Computed values

CaB2Se6 [Cmce] was studied in HSE, where its computed minimum vertical gap between the valence and conduction bands equals 2.24 eV and its computed band gap including spin-orbit coupling equals 2.24 eV.

potassium graphite (KC$_{8}$) was studied in r²SCAN, where its ω$_{p}$ equals 4.17 eV, its Fermi-surface rms average of v$_{F}$ equals 6.33 ×10⁵ m/s, its ρ$_{0}$ × λ equals 20.0 ×10⁻¹⁶ Ω m², its lowest plasma frequency ω$_{p}$ equals 0.96 eV, its largest principal value of ω$_{p}$ equals 5.07 eV and its best-axis ρλ equals 13.9 ×10⁻¹⁶ Ω m². In the lab, it shows a plasma energy of 5.8 eV (unscreened, graphite intercalation compound, EELS).

Within r²SCAN, RbHgBeF6 [C2] is found to have a computed bandgap of 0.73 eV.

NaAlGe [P4/nmm] was studied in r²SCAN, where its PDOS(E$_{F}$) of aluminum 3p orbitals per eV per atom of Al equals 0.017, its PDOS(E$_{F}$) of germanium 4s orbitals per eV per atom of Ge equals 0.001 and its PDOS(E$_{F}$) of germanium 4p orbitals per eV per atom of Ge equals 0.21.